Calculations on Sn3CuBa (I4mm, #107) with optPBE-vdW yield a density of electronic states g(E) within roughly 0.2 eV on either side of the Fermi level of 0.304 states/eV per atom.
Calculations on Ga2Mg2BaLi2 (R-3m, #166) with SOGGA yield a ΔHf of -0.21 eV/atom.
With HSE, we obtain for In4As3P (Cm, #8) a theoretical Eg of 0.64 eV.
Calculations on VMg3O4 (P2/c, #13) (biaxial ε∥ = -3.6%, (100) plane) with HSE yield a magnetic moment per atom of 0.00 Bohr magnetons per atom.
With HISS, we obtain for AlAg8 (I4/mmm, #139) a softest optical mode frequency at q = 0 (negative if unstable) of 79.40 1/cm.
With r²SCAN, we obtain for cubic Hf3N4 (I-43d) (-3% uniaxial strain along [110]) a theoretical minimum direct energy gap of 1.280 eV. As measured, unstrained Hf3N4 (cubic Th3P4 type, I-43d) has a band gap of 1.8 eV (nearly direct; spectroscopy combined with theory, soft X-ray spectroscopy).
Calculations on Na2SiS3 (Cmc21, #36) (with the lattice vectors of Ag2SiS3) with r²SCAN+D3(BJ)-ATM yield a low-frequency dielectric constant of 5.5.
With r²SCAN+rVV10, we obtain for GaZn2Sc3 (P-3m1, #164) (biaxial ε∥ = +0.8%, (0001) plane) a density of electronic states g(E) within roughly 0.2 eV on either side of the Fermi level of 0.679 states/eV per atom.
With MGGAC, we obtain for WNbTa2O6 (R3, #146) a density of electronic states g(E) within roughly 0.4 eV on either side of the Fermi level of 0.571 states/eV per atom.
Calculations on RbNa2YCl6 (R3) with TASK (remark: doubtful) yield a directionally averaged hole effective mass (harmonic mean) of 4.456 m_0.
Calculations on Au2Pt3PdHf2 (C222, #21) with PBEsol+DMFT yield a highest long-lived on-site d-electron moment in the paramagnetic (PM) phase of 0.012 μB, a largest equal-time local magnetic moment of any d shell of 0.755 μB and an effective mass enhancement of 1.002.
Calculations on PtBaSb2 (P2/m, #10) with HISS+SOC yield a density of electronic states g(E) within roughly 0.2 eV on either side of the Fermi level of 0.107 states/eV per atom.
With rev-vdW-DF2, we obtain for PdZnCu2 (Fm-3m, #225) a density of electronic states g(E) within roughly 0.4 eV on either side of the Fermi level of 0.328 states/eV per atom and a highest zone-center phonon frequency of the computed cell of 214.0 1/cm.
Calculations on MgSr2NSb (P4/mmm, #123) with r²SCAN (remark: doubtful: the cell and its end members may not have kept one structure) yield a mixing enthalpy with respect to Pm-3m Sr3NSb and Pm-3m Mg3NSb of 34.90 meV atom⁻¹.
Calculations on Mo2S2SeTe (Cm, #8) with r²SCAN+D3(BJ) (remark: without LO-TO splitting) yield a maximum zone-center phonon frequency (no LO-TO splitting) of 432 1/cm.
With GGA-PBEsol, we obtain for RhVZr2 (P4/mmm, #123) (with the lattice vectors of Ta2VRh) (remark: without LO-TO splitting) a maximum zone-center phonon frequency (no LO-TO splitting) of 268 1/cm.